Calculations on a substitutional arsenic impurity at the selenium site in Pb3S2Se [C2/c] (sublattice concentration 1/6) with r²SCAN yield a lattice constant a of 7.379 Å, a lattice constant b of 12.78 Å, a lattice constant c of 7.403 Å, a mean distance from the doped site to its 6 nearest neighbours of 2.967 Å and a change in volume per atom of -1.069 %.
Calculations on a substitutional gold impurity at the iridium site in Fe2IrTi [F-43m] (sublattice concentration 1/8) with r²SCAN (remark: doubtful) yield a substitution energy of 1.52 eV.
Calculations on the (101) surface of Sr2BiF2 [I4/mmm] (3.9 Å film) with HSE yield a density of states within about 0.2 eV of the Fermi level of 0.350 states/eV per atom.
Calculations on the (110) surface of Sr2ZnPAs [Cmc21] (4.1 Å film) with r²SCAN yield a surface energy of 0.71 J/m².
Calculations on Ga2Ni5Si [I4/mmm] with SevenNet-0 (machine-learned potential) yield a volume of 11.6 Å³ per atom.
With DFT-LDA, we obtain for N substituting for As (site 6 of 6) in In2Ga2PAs3 [Pm] (1 in 12) (remark: doubtful: it includes the strain energy of another functional's geometry) a substitution energy of 0.97 eV.
With HSE, we obtain for Hf5N6Y [C2/m] a computed band gap of 0.00 eV.
Calculations on a sheet of CrSCl [Pmmn] (1 layer) with HSE yield a largest spin moment on one atom of 2.839 μB.
With MGGAC, we obtain for a substitutional germanium impurity at the lead site in CPbY3 [Pm-3m] (sublattice concentration 1/8) a density of states within about 0.4 eV of the Fermi level of 0.426 states/eV per atom.
Calculations on a neutral Sc vacancy (next to 4 In and 8 Sc) in Sc6ZnIn [P4/mmm] (32-atom cell, from the pure elements) with HSE (remark: doubtful: it includes the strain energy of another functional's geometry) yield a defect formation energy of 1.11 eV.
With SCAN+rVV10, we obtain for chromium thiophosphate [C2/m] a net moment of 0.50 μB per atom.
Calculations on In3Te(0 0 1) surface [Pnma] (9.7 Å thick) with r²SCAN (remark: doubtful) yield a surface energy of 0.27 J/m².
With GGA-PBEsol, we obtain for a substitutional germanium impurity at the silicon site (5-fold site) in AuCu4La2Si3 [C222] (sublattice concentration 1/9) a density of states within about 0.4 eV of the Fermi level of 0.436 states/eV per atom.
With GGA-PBEsol, we obtain for GaInS2Se [Cm] an energy of formation of -0.57 eV per atom.
With HSE, we obtain for AgF4La [P4/mmm] a computed smallest direct gap of 4.905 eV.
With HSE, we obtain for Au substituting for Cu in CuAsO4 [I-4] (1 in 4) a computed gap between filled and empty levels of 2.188 eV.
Calculations on As2Fe4Sc(1 0 0) surface [P42/mnm] (10.4 Å thick) with DFT-LDA yield a net moment of 0.97 μB per atom.
Calculations on Yb substituting for Ba in BaCrS3 [P63/mmc] (16.7% Yb) with DFT-LDA (remark: 4f moments left out) yield a density of states within about 0.4 eV of the Fermi level of 0.555 states/eV per atom, a spin polarisation near the Fermi level of 51.23 %, a net spin moment of the cell of 10.97 μB and a largest spin moment on one atom of 1.750 μB.
Calculations on a neutral Sc-on-Zn antisite in Sc2NiZn3 [R-3m] (24-atom cell) with r²SCAN yield a mean outward shift of the defect site's first shell of neighbours of 0.050 Å and a largest shift of a host atom of 0.108 Å.
With MACE-MPA-0 (machine-learned potential), we obtain for BaMnP2S8 [P-3] a bulk modulus of 27 GPa.
Calculations on AsFeMn2(1 1 0) surface [F-43m] (4.0 Å thick) with HISS yield a density of states within about 0.2 eV of the Fermi level of 0.289 states/eV per atom, a spin polarisation near the Fermi level of -40.64 % and a largest spin moment on one atom of 4.284 μB.
Calculations on the (110) surface of Nb4Ru5Zn [P4/mmm] (8.9 Å film) with r²SCAN (remark: doubtful) yield a density of states within about 0.2 eV of the Fermi level of 0.582 states/eV per atom.
With rVV10, we obtain for a neutral vacancy on the arsenic sublattice in Al4AsP3 [Pmm2] (supercell size: 32 atoms, reference: pure elements) (remark: doubtful: it includes the strain energy of another functional's geometry) a defect formation energy of 3.48 eV.
With BLYP, we obtain for neutral antisite tellurium on the cadmium sublattice (site 2 of 4) in Cd4Hg2S3Te3 [P1] (supercell size: 24 atoms, reference: pure elements) a defect formation energy of 2.43 eV.
With HSEsol+SOC, we obtain for CsO4OsRb(1 0 0) surface [I-4] (13.2 Å thick) an ionization potential of 4.98 eV.
With r²SCAN, we obtain for AgO2Sr [P4/mmm] a lattice constant a of 4.199 Å and a lattice constant c of 3.360 Å.
With HSE06+D3, we obtain for NiPd2PtS8 [C2/m] a computed band gap of 0.72 eV.
Calculations on NiPS [Pca21] with GGA-PBEsol yield an elastic Debye temperature of 521.4 K.
With HISS, we obtain for CrHf2Rh(1 1 0) surface [P4/mmm] (6.8 Å thick) a computed band gap of 0.00 eV.
Calculations on NbSbSi [P4/nmm] with GGA-PBEsol yield a density of states within about 0.2 eV of the Fermi level of 0.177 states/eV per atom, a shear modulus (Hill average) of 109.4 GPa, a Young's modulus (Hill average) of 263.0 GPa, an elastic constant C11 of 266.7 GPa, an elastic constant C12 of 93.30 GPa and an elastic constant C13 of 81.89 GPa.
With r²SCAN, we obtain for Cu3Ni4Zn(1 0 0) surface [I4/mmm] (7.9 Å thick) a surface energy of 1.96 J/m².
Calculations on Sb3ScSe6 [Cm] with DFT-LDA yield a computed widest gap near the Fermi level of 0.372 eV and a computed gap between filled and empty levels of 0.372 eV.